LaAcO$_{2}$(O$_{2}$) in C2/m, No. 12, (11$\bar{2}$) surface plane by r²SCAN+rVV10 → IE (semilocal DFT) 5.21 eV, electron affinity (semilocal DFT) 1.45 eV